Simulation summary

At the CHGNet 0.3.0 (machine-learned potential) level, AgCsF3 [I4/mcm, no. 140] (+0.8% biaxial strain in the (001) plane) shows a strain energy of 0.042 meV/atom and a mean in-plane stress (negative in compression) of -0.058 GPa.
According to DFT (PBE), ordered Sc0.6Ga0.4N [I4/mmm, no. 139] (-2.4% biaxial strain in the (001) plane) (remark: doubtful) has a strain energy of 15.19 meV/atom.
According to WC, GaInPSb [Pmm2] (+2% biaxial strain in the (001) plane) has a strain energy of 5.494 meV/atom and a mean in-plane stress (negative in compression) of 1.558 GPa.
According to PET-OMat-S (machine-learned potential), Ruddlesden–Popper Nb2SrLi2O7 [I4/mmm, no. 139] (+2% biaxial strain in the (001) plane) has a strain energy of 8.934 meV/atom and a mean in-plane stress (negative in compression) of 5.708 GPa.
According to MACE-MPA-0 (machine-learned potential), TiZrHfSiO8 [I-4m2, no. 119] (+2% biaxial strain in the (110) plane, other dimensions held) has a strain energy of 13.53 meV/atom and a mean in-plane stress (negative in compression) of 8.768 GPa.
According to SevenNet-0 (machine-learned potential), CSi5 [P-6m2, no. 187] (-0.5% biaxial strain in the (0001) plane) has a strain energy of 0.357 meV/atom and a mean in-plane stress (negative in compression) of -0.702 GPa.
At the DFT (PBE) level, Zn2GeSiN4 [P21, no. 4] (+4.5% biaxial strain in the (100) plane, other dimensions held) shows a strain energy of 54.13 meV/atom and a mean in-plane stress (negative in compression) of 15.78 GPa.
According to r2SCAN meta-GGA, a 2D sheet of MoO2 (+4% biaxial strain in its plane) has a strain energy of 69.79 meV/atom and a mean normal membrane stress (tension positive) of 11.45 N/m.
At the MACE-MPA-0+D3(BJ) (machine-learned potential) level, SnO [Pmn21, no. 31] (+1% biaxial strain in the (010) plane) shows a strain energy of 0.654 meV/atom and a mean in-plane stress (negative in compression) of 0.515 GPa.
At the SevenNet-l3i5 (machine-learned potential) level, Ti2ZrHfO8 [Pm, no. 6] (+0.8% biaxial strain in the (001) plane) shows a strain energy of 0.703 meV/atom and a mean in-plane stress (negative in compression) of 0.738 GPa.
According to vdW-DF2, Hg2Pt [P4/mmm, no. 123] (+3% uniaxial strain along [110], other dimensions held) (remark: doubtful) has a strain energy of 6.489 meV/atom.
According to PBEsol+D3(BJ), a sheet of MoSTe (+2% uniaxial strain along a shortest lattice vector) has a strain energy of 4.281 meV/atom and a uniaxial stress (tension positive) of 2.142 N/m.